Computed values

1. substitutional W on the Ni site at the Σ3 (111)[1-10] symmetric tilt grain boundary of CsCl-type NiAl, solute replacing Ni at 1.2 Å from the GB plane, coverage of 1 atom per 0.57 nm²: r2SCAN (remark: not checked against measurements) solute segregation energy, referenced to a substitutional site in bulk NiAl (negative values favour segregation) 0.28 eV